- double perovskite Ba2ZnWO6: DFT (r2SCAN) energy at which optical absorption first reaches 10 per micrometre 3.792 eV, reflectivity R(λ = 589 nm) 15.90 %, real refractive index (589 nm) 2.326, extinction coefficient k at 589 nm 0.000, real refractive index (193 nm) 2.112, extinction coefficient k at 193 nm 0.500
- LaMoN3 (Ama2), fixed YMoN3 cell: DD-r2SCANH energy at which optical absorption first reaches 10 per micrometre 2.983 eV, reflectivity R(λ = 589 nm) 25.69 %, real refractive index (589 nm) 3.056, extinction coefficient k at 589 nm 0.001, real refractive index (193 nm) 2.396, extinction coefficient k at 193 nm 1.652
- AuAlS2 (R3m): hybrid DFT (HSE06) energy at which optical absorption first reaches 10 per micrometre 3.133 eV, reflectivity R(λ = 589 nm) 24.65 %, real refractive index (589 nm) 2.972, extinction coefficient k at 589 nm 0.001, real refractive index (193 nm) 2.658, extinction coefficient k at 193 nm 1.379
- RuAg2O2F4 (C2/m): SOGGA11-X energy at which optical absorption first reaches 10 per micrometre 3.782 eV, reflectivity R(λ = 589 nm) 14.50 %, real refractive index (589 nm) 2.230, extinction coefficient k at 589 nm 0.000, real refractive index (193 nm) 1.398, extinction coefficient k at 193 nm 0.155
- Ca3CdZn2N2As2 (Pm): DFT (PBEsol) energy at which optical absorption first reaches 10 per micrometre 1.764 eV, reflectivity R(λ = 589 nm) 39.89 %, real refractive index (589 nm) 4.244, extinction coefficient k at 589 nm 0.862, real refractive index (193 nm) 1.332, extinction coefficient k at 193 nm 1.845
- Sn3Pb5O8 (I4mm): rSCAN (remark: doubtful) energy at which optical absorption first reaches 10 per micrometre 2.981 eV
- ZnTe (P4_2/mnm): Hartree-Fock energy at which optical absorption first reaches 10 per micrometre 8.468 eV, reflectivity R(λ = 589 nm) 10.86 %, real refractive index (589 nm) 1.983, extinction coefficient k at 589 nm 0.000, real refractive index (193 nm) 2.276, extinction coefficient k at 193 nm 0.000; vs experimental value: ZnTe (cubic, point group -43m, F-43m): refractive index = 3.06 (single crystal, at 589 nm)
- delafossite AgAlO2 (R-3m): SCAN energy at which optical absorption first reaches 10 per micrometre 3.278 eV, reflectivity R(λ = 589 nm) 18.27 %, real refractive index (589 nm) 2.493, extinction coefficient k at 589 nm 0.000, real refractive index (193 nm) 0.899, extinction coefficient k at 193 nm 1.122